Computed values

Calculations on Sr2HfZrO6 (#87) ((001)-plane biaxial strain: -0.5%) with PBE yield a mean electron effective mass of 0.68 m_e.
With HSE06@PBE, we obtain for Ba2SrO3 (#164) (under 1 GPa pressure) a calculated smallest direct gap of 3.944 eV.